At the DFT (r2SCAN) level, Ce2ON in R-3m shows an atomic volume of 16 Å^3/atom.
At the DFT (r2SCAN) level, BaCaTiO4 in P21/m shows an atomic volume of 17 Å^3/atom.
According to DFT (r2SCAN), Ba5Cu2Ga in I4/mcm, tetragonal has an atomic volume of 38 Å^3/atom.
At the DFT (r2SCAN) level, LaRhAsO in P4/nmm, tetragonal shows an atomic volume of 18 Å^3/atom.
At the DFT (r2SCAN) level, ZrTi2Ni2Pd2As4 in Pm, monoclinic shows an atomic volume of 16 Å^3/atom.
At the DFT (r2SCAN) level, ScZr4N in C2/c shows an atomic volume of 20 Å^3/atom.
According to r2SCAN+U, CsK2PuBr6 in P21/c, monoclinic has an atomic volume of 41 Å^3/atom.
According to DFT (r2SCAN), SrAuInGa2 in Imm2, orthorhombic has an atomic volume of 23 Å^3/atom.
According to r2SCAN+rVV10, HgP2 in R3m has an atomic volume of 23 Å^3/atom.
According to DFT (r2SCAN), La3Zn4Si4 in Immm, orthorhombic has an atomic volume of 21 Å^3/atom.
According to DFT (r2SCAN), PbCd3(CO3)4 in R32, rhombohedral has an atomic volume of 12 Å^3/atom.
At the DFT (r2SCAN) level, CaAu2Al5 in Immm shows an atomic volume of 19 Å^3/atom.
According to DFT (r2SCAN), Y2O2Se in I4/mmm has an atomic volume of 18 Å^3/atom.
At the r2SCAN+rVV10 level, Cs3Tl2AgBr9 in P-3m1, trigonal shows an atomic volume of 35 Å^3/atom.
According to DFT (r2SCAN), Pu2BrF4 in R-3m, rhombohedral has an atomic volume of 17 Å^3/atom.
According to r2SCAN+rVV10, FrNaAg2Po2 in P-3m1, trigonal has an atomic volume of 33 Å^3/atom.
At the DFT (r2SCAN) level, La2Pd2Ag3 in C2/m, monoclinic shows an atomic volume of 22 Å^3/atom.
According to DFT (r2SCAN), ZrNb in P4/nmm, tetragonal has an atomic volume of 21 Å^3/atom.
At the DFT (r2SCAN) level, Ag2Sc2US6 in C2/m, monoclinic shows an atomic volume of 23 Å^3/atom.
According to DFT (r2SCAN), Eu2Ru2O7 in Fd-3m has an atomic volume of 12 Å^3/atom.
At the r2SCAN+rVV10 level, Y4As3Te in P63/mmc, hexagonal shows an atomic volume of 26 Å^3/atom.
At the DFT (r2SCAN) level, Ca8InGa2 in C2/m shows an atomic volume of 32 Å^3/atom.
At the r2SCAN+rVV10 level, Ce2TeS2 in P-3m1, trigonal shows an atomic volume of 29 Å^3/atom.
According to DFT (r2SCAN), Ti8PdZn3 in P4/mmm, tetragonal has an atomic volume of 16 Å^3/atom.
At the DFT (r2SCAN) level, SrRhAs2 in Cmcm shows an atomic volume of 21 Å^3/atom.
At the DFT (r2SCAN) level, CaAg4In6 in I-42m, tetragonal shows an atomic volume of 24 Å^3/atom.
According to DFT (r2SCAN), Y2Ni7P4 in Pmn21, orthorhombic has an atomic volume of 13 Å^3/atom.
At the DFT (r2SCAN) level, Y2AuAl2 in P4/mbm, tetragonal shows an atomic volume of 22 Å^3/atom.
At the r2SCAN+rVV10 level, Ag3BiTe4 in Pmn21, orthorhombic shows an atomic volume of 33 Å^3/atom.
According to r2SCAN+U, Ca3Co2Si4O14 in C2/c, monoclinic has an atomic volume of 12 Å^3/atom.
At the r2SCAN+rVV10 level, U3TiSb5 in P63/mcm, hexagonal shows an atomic volume of 25 Å^3/atom.
At the DFT (r2SCAN) level, Ca2Ni4Ge3Sb in P-4m2, tetragonal shows an atomic volume of 17 Å^3/atom.